{"formula": "orthorhombic dilithium hydroxide chloride (Li2(OH)Cl)", "sg": "Pnma", "xc": "r2SCAN", "energy of formation [eV per atom]": -1.82}
{"formula": "tetragonal ScRuMoO6 (scandium ruthenium molybdenum oxide)", "sg": "P-421m", "xc": "PET-MAD, harmonic, on a structure that the potential relaxed and DFT didn't", "lowest optical phonon at Γ (negative if imaginary) by a learned potential [cm⁻¹]": 102, "highest phonon at Γ without the LO shift by a learned potential [cm⁻¹]": 776, "lowest phonon among the waves that double the cell (negative if imaginary) by a learned potential [cm⁻¹]": 62, "most imaginary phonon (negative, or 0 if there is none) by a learned potential [cm⁻¹]": 0, "top of the phonon spectrum by a learned potential [cm⁻¹]": 776, "mean phonon frequency by a learned potential [cm⁻¹]": 370}
{"formula": "triclinic RbNiO2 (rubidium nickel oxide)", "sg": "P-1", "xc": "r2SCAN", "shear modulus [GPa]": 21, "Young's modulus [GPa]": 55}
{"formula": "monoclinic Cu2SiO3", "sg": "C2", "xc": "r2SCAN", "density [g/cm³]": 4.59, "energy above competing phases [meV/atom]": 77, "cohesive energy [eV/atom]": 5.19}
{"formula": "BeGeW2Te6", "sg": "P21", "xc": "r2SCAN+rVV10", "volume [Å³ per atom]": 26.7}
{"formula": "monoclinic silicon monoselenide (SiSe)", "sg": "P21/c", "xc": "r2SCAN+rVV10", "net moment [μB per atom]": 0.00}
{"formula": "orthorhombic Mg2HBO4", "sg": "Imm2", "xc": "a learned potential, on a structure that the potential relaxed and DFT didn't", "volume by a learned potential, on a structure that it relaxed and DFT didn't [Å³ per atom]": 13.75, "formation energy by a learned potential, on a structure that it relaxed and DFT didn't [eV per atom]": -2.608, "energy above rivals by a learned potential, on a structure that it relaxed and DFT didn't [meV per atom]": 89}
{"formula": "rhombohedral Na2CoAlO4 (sodium cobalt aluminum oxide)", "sg": "R-3m", "case": "(01-15)-oriented surface, no spin", "xc": "r2SCAN", "surface energy [J/m²]": 1.24}